Crystal; Space group; Case; Theory; Remark; Result; experiment
Ru3Ti3Rb2Te6; P-6, hexagonal; -; DFT (r2SCAN); -; formation energy -0.77 eV/atom; -
Li4SbS2Br3; C2/m, monoclinic; -; r²SCAN+D4; -; volume 20.8 Å^3/atom; -
URbF4; Pnma, orthorhombic; species: U; DFT (r2SCAN); -; "energy to give off solid U 3.09 eV per U atom; first-stage gravimetric uranium release capacity 17.9 %"; -
xenotime YPO4; I41/amd, tetragonal; -; DFT (r2SCAN); -; net magnetic moment μ 0.00 μB/atom; -
V2Tl4O7; P-3m1, trigonal; -; PBEsol, harmonic; -; "softest optical mode frequency at q = 0 in GGA-PBEsol (negative if unstable) 27 cm⁻¹; highest zone-centre vibrational frequency in PBEsol neglecting LO–TO splitting 883 cm⁻¹; lowest cell-doubling zone-boundary phonon frequency from PBEsol (imaginary frequencies given as negative) 13 cm⁻¹; largest imaginary phonon frequency from PBEsol (shown as negative, 0 if none) 0 cm⁻¹; upper edge of the PBEsol phonon spectrum 893 cm⁻¹; average phonon wavenumber in GGA-PBEsol 276 cm⁻¹"; -
CsPbF3; R3c; -; DFT (PBE); -; "ρ_calc 5.66 g/cm^3; ΔE vs. competing phases -39 meV per atom; E_coh 3.94 eV/atom"; CsPbF3 (Pm-3m): density = 6 g/cm³
BeLi2H4; Pnma, orthorhombic; -; DFT (r2SCAN); -; computed smallest direct gap 5.10 eV; -
Ga2HgZrLu; Cmmm, orthorhombic; -; DFT (PBE); -; "ρ_calc 9.85 g/cm^3; ΔE vs. competing phases 62 meV per atom; E_coh 3.63 eV/atom; total DOS at the Fermi energy 0.48 per eV per atom"; -
Cu2PbO4; I41/a, tetragonal; -; DFT (PBE); -; "ρ_calc 7.61 g/cm^3; ΔE vs. competing phases 3 meV per atom; E_coh 3.89 eV/atom; total DOS at the Fermi energy 0.43 per eV per atom"; -
SnKCl3; P213, cubic; -; r²SCAN+rVV10; -; "ρ_calc 2.63 g/cm^3; E_coh 3.29 eV/atom"; -
Sn2Co4FeTi; P4/mmm, tetragonal; -; DFT (r2SCAN); the magnetic order is undecided; net magnetic moment μ 1.00 μB/atom; -
VNbN; P4/nmm, tetragonal; spin-unpolarized; DFT (r2SCAN); -; "ρ_calc 7.51 g/cm^3; E_coh 6.30 eV/atom; total DOS at the Fermi energy 0.443 per eV per atom"; -
CrMnNaF6; P42nm, tetragonal; -; DFT (PBE); -; formation energy -2.60 eV/atom; -
Cu9O8; Cmmm, orthorhombic; -; DFT (r2SCAN); the magnetic order is undecided; net magnetic moment μ 0.06 μB/atom; -
AuAgSe; Pnma, orthorhombic; -; hybrid DFT (HSE06); -; computed smallest direct gap 1.29 eV; -
MnGd2C4; I222, orthorhombic; -; DFT (r2SCAN); -; volume 13.6 Å^3/atom; -